First-principles data

Calculations on a free-standing ZrO2 slab (parent phase: antipolar orthorhombic Pbca, orientation: (010), cation layers: 6) (indexed with a = 10.1 Å, b = 5.3 Å, c = 5.1 Å, coverage of 5 H2O per 51 Å² on each surface) with LDA on r²SCAN+rVV10 geometries (remark: not checked against measurements; some molecules are loosely bound and turn easily; sensitive to the arrangement of H) yield an unsigned vacuum potential jump ΔV_vac between opposite faces of 0.01 eV. With PBEsol on r²SCAN+rVV10 geometries, we obtain for a free-standing (112) slab of tetragonal (P42/nmc) HfO2 with 8 cation layers (Miller indices referred to a 3.6 × 3.6 × 5.2 Å cell, NH substituted for O, 3 per 36 Å² surface cell on each side) (remark: not checked against measurements; sensitive to the arrangement of H) an unsigned vacuum potential jump ΔV_vac between opposite faces of 0.00 eV. With r²SCAN+rVV10, we obtain for a free-standing (010) film of 6 cation layers cut from monoclinic (P21/c) Hf0.5Zr0.5O2 (Hf and Zr in alternate planes, with 1 × (O replaced by NH) on each face per 27 Å² cell) (remark: not checked against measurements; sensitive to the arrangement of H) an unsigned vacuum potential jump ΔV_vac between opposite faces of 0.01 eV and a shift in bulk-based ionization potential from the bare-slab value (averaged over both surfaces) of -1.13 eV.